(101)-oriented K5Ag4TbAu4F32 surface in P4 by r2SCAN (remark: may be polar) → surface energy 0.32 J/m2
(130)-oriented InGaGe2Te surface in C2221 by r²SCAN+rVV10 → surface energy 0.72 J/m2
(121)-oriented Ni3Fe2CrO7F surface in Imma by r²SCAN+U → surface energy 1.49 J/m2
GeMoO4 in P2/c, (120) surface by r2SCAN → surface energy 1.15 J/m2
(101)-oriented SbTeBr surface in Pnma by r²SCAN+rVV10 → surface energy 0.19 J/m2
Ti2TaO6 in C2/m, (111) surface by r²SCAN+U → surface energy 1.09 J/m2
(100)-oriented RbK5Si6B18 surface in Cm by r2SCAN (remark: may be polar) → surface energy 1.43 J/m2
Mn4RuIr2Ga in I-4m2, (116) surface by r2SCAN → surface energy 1.96 J/m2
K16LiV8Mn7H48 in Fm-3m, (100) surface by r²SCAN+rVV10 → surface energy 0.59 J/m2
(231)-oriented Fe4Ir surface in I4/m by r2SCAN → surface energy 2.69 J/m2
(130)-oriented BiInO3 surface in Cmc21 by r2SCAN → surface energy 0.63 J/m2
(10-15)-oriented Be2SiC2 surface in P63mc by r2SCAN (remark: perhaps lowered by a distortion) → surface energy 2.55 J/m2